{"formula": "ZrVSi", "sg": "P4/nmm", "xc": "the RPA on formation and cohesion (on r²SCAN's orbitals)", "remark": "from hcp Zr", "RPA formation energy [eV per atom]": -0.77}
{"formula": "Sr3ZnAs2O9", "sg": "P-3m1", "xc": "the RPA on formation and cohesion (on r²SCAN's orbitals)", "remark": "from grey As", "RPA formation energy [eV per atom]": -2.297}
{"formula": "Co3Si", "sg": "P63/mmc", "xc": "the RPA on formation and cohesion (on r²SCAN's orbitals)", "remark": "from ferromagnetic hcp Co", "RPA formation energy [eV per atom]": -0.143}
{"formula": "Cu2MgO2", "sg": "I41/amd", "xc": "the RPA on formation and cohesion (on r²SCAN's orbitals)", "RPA formation energy [eV per atom]": -1.31, "E_coh (RPA) [eV per atom]": 3.86}
{"formula": "Sr4LaO(BO3)3", "sg": "Cm", "xc": "the RPA on formation and cohesion (on r²SCAN's orbitals)", "RPA formation energy [eV per atom]": -3.19}
{"formula": "Mg2Pt3O8", "sg": "P63mc", "xc": "the RPA on formation and cohesion (on r²SCAN's orbitals)", "RPA formation energy [eV per atom]": -1.309, "E_coh (RPA) [eV per atom]": 4.32}
{"formula": "Nb2S", "sg": "P4/nmm", "xc": "the RPA on formation and cohesion (on r²SCAN's orbitals)", "RPA formation energy [eV per atom]": -0.73, "E_coh (RPA) [eV per atom]": 6.29}
{"formula": "Sc2TiO5", "sg": "Cmcm", "xc": "the RPA on formation and cohesion (on r²SCAN's orbitals)", "remark": "from hcp Ti", "RPA formation energy [eV per atom]": -3.60}